First-principles data

compound & space group & case & theory & surface energy σ [J/m2] \\
\hline
copper aluminum sulfide & Pna2_1 & (110)-oriented surface & r2SCAN+rVV10 & 0.76 \\
Cs2Ba4CuZn4Ge5Si24 & I-4 & (103) surface & r2SCAN meta-GGA & 0.88 \\
Nb38TaO40 & P1 & (-111)-oriented surface & r2SCAN meta-GGA & 1.93 \\
Ta5CuBiAg5Cs12Te20Se4 & F222 & (031)-oriented surface & r2SCAN+rVV10 & 0.20 \\
Os4Ca2BaSi4 & I4mm & (001)-oriented surface & r2SCAN meta-GGA & 0.25 \\
SnGaNi & P4/nmm & (112)-oriented surface, NM calculation & r2SCAN meta-GGA & 0.91 \\
Ag6Ba12Na & Im-3 & (321)-oriented surface & r2SCAN meta-GGA & 0.39 \\
Rh3CsO6 & C2/m & (10-1)-oriented surface & r2SCAN meta-GGA & 0.96 \\